With r2SCAN, we obtain for substitutional Ni at the Al site of the Σ5 (310)[001] symmetric tilt grain boundary in CsCl-type NiAl (substituting on the most compressed Al site, one antisite atom per 0.78 nm²) (remark: not checked against measurements) a segregation energy from a substitutional site in bulk NiAl (negative if bound) of 0.17 eV.